Computed values

VPt2S6 (P-3m1) by DFT-LDA -> magnetic moment 0.12 μB per atom
Ga3In3Sb5As (Pm) by GGA-PBEsol -> calculated band gap 0.00 eV
ReRh3As4 (Pm), +1% biaxial strain in the (001) plane by HSEsol -> calculated band gap 0.00 eV
Bi4O3Te3 (R3m) by MACE-MPA-0+D3(BJ) (machine-learned potential) (remark: without LO-TO splitting) -> highest zone-center phonon 317 cm⁻¹